Crystal & Symmetry & System & Theory & Remark & Result \\
\hline
gaseous CaI⁻ & - & singlet, anion of: calcium monoiodide & ωB97X-D3(BJ) & - & ZPVE 0.014 eV; ω$_e$ 221 cm^-1 \\
BuNH2 adsorbed on amorphous SiO2 with 4.1 OH per nm² & - & coverage 0.69 per nm², intact & rev-vdW-DF2//r²SCAN+rVV10 & the same calculation in r2SCAN+rVV10 missed its lab check; one small patch, and a learned potential made the glass; the surface is metastable, as it has a lower form & adsorption energy E$_{ads}$ (negative = exothermic) -1.28 eV \\
ZnO (hexagonal, P63mc) with 6.25% Mo occupancy on the Zn site (2.6×10²¹ cm⁻³) & - & periodic array of neutral dopants, at the undoped r2SCAN lattice, no spin-orbit coupling & LAK on r²SCAN geometries & not checked against measurements & mean energy of the second-lowest minority-spin Mo d level in the conduction band (above the valence band edge) 4.65 eV; bottom of the second-lowest minority-spin Mo d level in the conduction band (above the valence band edge) 4.26 eV; top of the second-lowest minority-spin Mo d level in the conduction band (above the valence band edge) 5.59 eV; filling of the second-lowest minority-spin Mo d level in the conduction band 0.0 %; share on Mo of the second-lowest minority-spin Mo d level in the conduction band 66 % \\
pair of neutral Ne and In atoms in vacuum & - & lowest electronic state found, relative to the separate atoms & scalar-relativistic ωB97M-V & not checked against measurements & energy relative to the separated atoms at R = 0.5 Å 973.6 eV; energy relative to the separated atoms at R = 0.6 Å 550.1 eV; energy relative to the separated atoms at R = 0.7 Å 329.7 eV; energy relative to the separated atoms at R = 0.8 Å 208.2 eV; energy relative to the separated atoms at R = 0.9 Å 136.2 eV; energy relative to the separated atoms at R = 1 Å 88.78 eV \\
gaseous Zr(CH3)2Cp2 & - & - & PBE0-D3(BJ) & - & dipole moment (magnitude) 1.80 D; HOMO level -6.81 eV; theoretical HOMO-LUMO gap 5.77 eV; zero-point energy 627.3 kJ/mol; standard molar entropy S°_m(298 K) 486 J/(mol K) \\
CH$_3$CHCH/Ru(10$\bar{1}$5) & - & - & optB88-vdW//rev-vdW-DF2 & the same calculation in rev-vdW-DF2 missed its lab check & formation energy (reference species: CH$_4$(g), H$_2$(g)) 1.82 eV \\
dissociation of adsorbed CHOH into COH* and H* on Si-terminated C54 TiSi$_2$(111) & - & - & RPBE//rev-vdW-DF2 & not checked against measurements & ΔE$_{rxn}$ (species adsorbed separately) 0.22 eV \\
Si & - & carbon–vacancy pair ($\mathrm{C_{Si}}$–$\mathrm{V_{Si}}$), net spin 1 μB at charge -1 and 0 μB at charge -2 & HSE & the spin is unsure & (−/2−) thermodynamic transition level above the valence band edge 1.02 eV; (−/2−) thermodynamic transition level below the conduction band edge 0.12 eV \\
zinc-blende SiGe & F$\bar{4}$3m & gallium–vacancy complex ($\mathrm{Ga_{Si}}$–$\mathrm{V_{Si}}$), an ordered alloy, net spin 1 μB at charge -2 and 0 μB at charge -3 & HISS & the same atoms are lower as another defect; the pair isn't bound at some charges; such values missed their lab check & PL band width W(0 K) for hole capture by the -3 state 0.11 eV \\
Si(OEt)4 adsorbed on hydroxylated hexagonal La2O3(0001), with 10.0 OH per nm² & - & coverage 0.83 per nm², intact & r²SCAN+rVV10 & one of several forms of this termination; the surface is metastable, as it has a lower form & slab deformation energy 0.67 eV; adsorbate deformation energy 3.56 eV; adsorbate-slab interaction energy, excluding deformation energies -5.83 eV; nonlocal vdW term of the adsorption energy -0.83 eV \\
(2×2)-O_fcc/Ir(111) at θ_O = 0.25 & - & Se atom (bonded to 2 H, and to Ir of the surface) of intact adsorbed H2Se, coverage 0.98 per nm² & RPBE ΔSCF on r²SCAN+rVV10 geometries & not checked against measurements & Se 3d5/2 BE shift from Se with 2 bonded H neighbors in H$_2$Se vapor (WF of the adsorbate-free surface added) -0.89 eV \\
the aqueous cleavage of the Si-N bond of Si(OSiH3)(NH2)2-NHSiH3 (a cluster model of silicon oxynitride) by water (helped by H3PO4) & - & 3 further explicit waters, etchant at 1 mol/L, associative path & LC-ωPBE-D3(BJ)/SMD//B3LYP-D4 & this method missed its lab check; no saddle was found, so a constrained structure stands in for it & ΔG$_{TS1}$ relative to the sum of the isolated reactants (Si–O bond making, T = 25 °C) 23.4 kJ/mol \\
orthorhombic Pca2_1 HfO$_2$ with Al and Y on 6.25% and 6.25% of the cation sites and compensating V_O on 3.12% of the O sites & - & stress-free, one quasi-random Hf28Al2Y2O62 cell & HSE & not checked against measurements; the polar phase is strongly distorted & theoretical bandgap energy (counting any defect levels) 5.78 eV \\
hydrogen at the Σ3 (110) twist boundary in body-centered cubic molybdenum & - & one solute atom per 0.84 nm² & RPBE & only its sign in r2SCAN was checked against measurements & free-surface minus interface segregation energy per solute atom (Rice-Wang, negative = embrittling), with the solute at its as-cleaved surface site -0.79 eV \\
GaN & - & magnesium–vacancy complex ($\mathrm{Mg_{Ga}}$–$\mathrm{V_{N}}$), in its lowest form at each charge & r²SCAN & not checked against measurements & relaxation volume ΔV$_{rel}$ of the +2 charge state, Fermi energy at the valence band edge 12.3 Å^3; relaxation volume in charge state +2 with the Fermi level at the conduction band minimum 23.8 Å^3; ∂E^f/∂ε$_{biax}$, (001) plane, tensile ε > 0, q = +2, E$_F$ = VBM -303 meV/%; rate of change of the formation energy with uniaxial-stress tensile strain along [100], q = +2, Fermi energy at the valence band edge, lowest value over orientations -117 meV/%; strain coefficient of the formation energy (tension positive) for uniaxial loading along [100] with free lateral relaxation, most positive over orientations, charge +2, Fermi level at E$_V$ -95 meV/% \\
removal of one fluorine atom from an isolated PtF$_3$ molecule to leave PtF$_2$ & - & - & ωB97M-V//ωB97X-D3(BJ) & not checked against measurements & bond dissociation energy at 0 K 2.28 eV \\